{"compound": "second transition state in the aqueous cleavage of the Ge-Ge bond of GeH(GeH3)2-GeH3 (a cluster model of germanium) by water (helped by H3PO4)", "system": "3 further explicit waters, etchant at 1 mol/L, direct path with no adduct; at this point: H transfer", "method": "ωB97M-V/SMD//B3LYP-D4", "intrinsic atomic orbital charge on the central Ge [e]": 0.52, "intrinsic atomic orbital charge on the leaving Ge [e]": -0.15}
{"compound": "third transition state for neutral hydrolysis of the Ge-Si bond of Ge(SiH₃)(OH)₂-SiH₃, a cluster model of SiGe, in pure water", "system": "4 further explicit waters, in pure water, associative path; at this point: H transfer", "method": "ωB97M-V/SMD//B3LYP-D4", "intrinsic atomic orbital charge on the central Ge [e]": 1.32, "intrinsic atomic orbital charge on the leaving Si [e]": -0.04}